First-principles data

Tl4Al3Si3O12F (#218), temperature: 300 | HSE06 | lattice thermal conductivity in its best direction at 300 K by the Boltzmann equation in HSE06: 1.58 W/(m K) | mean lattice thermal conductivity with one isotope of each element at 300 K by the Boltzmann equation in HSE06: 1.58 W/(m K) | share of the heat-carrying phonons' scattering that is by four-phonon collisions at 300 K by the Boltzmann equation in HSE06: 16.0 % | free path beyond which half of the heat is carried at 300 K by the Boltzmann equation in HSE06: 4.4 nm | lattice thermal conductivity along a at 300 K by the Boltzmann equation in HSE06: 1.58 W/(m K) | lattice thermal conductivity along b at 300 K by the Boltzmann equation in HSE06: 1.58 W/(m K)
CsAuGe2Cl6 (#205) | r2SCAN | volume: 30.9 Å³/atom
Mn8FeGe7N16 (I-4) | r2SCAN | largest atomic moment: 3.76 μB | magnetisation: 0.13 T | size of the spin polarisation at Fermi level: 96 % | lead of parallel spins over the best other order: -326 meV per magnetic atom
CaAl2O4 (P63mc) | r2SCAN (remark: without LO-TO splitting) | highest zone-center phonon: 1132 cm-1
NiPtS2 (Pmna) | r2SCAN | magnetic moment: 0.00 μB/atom
V5SiC2 (I4/mcm) | r2SCAN | calculated band gap: 0.00 eV
Ba4LaO4 (#87) | r2SCAN, from the optical spectrum | plasma energy of the free electrons: 3.33 eV
Ca4Pd (I4/mmm) | r2SCAN | volume: 36.5 Å³/atom
GaSi4As (#19) | r2SCANh | calculated band gap: 1.84 eV
IrGe (Pnma) | r2SCAN | shear modulus: 70 GPa | Young's modulus: 186 GPa
ZrTi2 (#12) | r2SCAN | energy above competing phases: 59 meV/atom | states at Fermi level: 1.02 per eV per atom
CsKZn2As2 (P-3m1) | HSE06 | calculated band gap: 1.18 eV